First-principles data

amorphous SiO2 slab with a surface OH density of 4.1 nm⁻² after a single ligand exchange between (NtBu)2(NMe2)2Mo and O-H* giving O-Mo(NtBu)2(NMe2)* and Me2NH, H2 adsorbed, 1.45 nm² surface unit cell
functional: rev-vdW-DF2//r2SCAN+rVV10
remark: not checked against measurements; one patch of a glass that a learned potential made; the slab has a lower form
molecular ΔE_ads (negative for binding): -0.07 eV

amorphous InGaZnO4 of low density (5.53 g/cm³), Zn atom (bonded to 4 O at 1.92 to 1.98 Å), defect-free, quenched sample 4
functional: HSE06 on r2SCAN geometries
remark: such values missed their lab check; a learned potential made the glass
C_Q(⁶⁷Zn): 16.9 MHz